First-principles data

KZnAlAs2 [P3m1] | r2SCAN | magnetic moment per atom 0.00 Bohr magnetons per atom
Ag3SeBr [R3m] | r2SCAN+rVV10 | magnetic moment per atom 0.00 Bohr magnetons per atom
ordered Mg1.5Cd1.5Ag6Al [R3] | r2SCAN | magnetic moment per atom 0.00 Bohr magnetons per atom
In3ICl2 [C2/m] | r2SCAN+rVV10 | magnetic moment per atom 0.00 Bohr magnetons per atom
BiTe2 [P-3m1] | r2SCAN | magnetic moment per atom 0.00 Bohr magnetons per atom
LiCuAl [P3m1] | r2SCAN | magnetic moment per atom 0.00 Bohr magnetons per atom
Sc4MgCo6Ge6 [Im-3m] | r2SCAN (remark: the magnetic order is undecided) | magnetic moment per atom 0.09 Bohr magnetons per atom
V2MoO8 [Pmn21] | r2SCAN | magnetic moment per atom 0.00 Bohr magnetons per atom
Hg2AuSbF6 [R3] | r2SCAN+rVV10 | magnetic moment per atom 0.00 Bohr magnetons per atom
Hf5Al3 [I4/mcm] | PBEsol | magnetic moment per atom 0.00 Bohr magnetons per atom
Tl4BaV2O8 [I41/a] | r2SCAN | magnetic moment per atom 0.00 Bohr magnetons per atom
NbNiSi [Pnma] | r2SCAN | magnetic moment per atom 0.00 Bohr magnetons per atom
ilmenite CdSnO3 [R-3] | r2SCAN+rVV10 | magnetic moment per atom 0.00 Bohr magnetons per atom
Li2MgCl4 [R-3] | r2SCAN | magnetic moment per atom 0.00 Bohr magnetons per atom
Mg4AuHg [Pmc21] | r2SCAN | magnetic moment per atom 0.00 Bohr magnetons per atom
antiperovskite Co3AlC | r2SCAN | magnetic moment per atom 0.57 Bohr magnetons per atom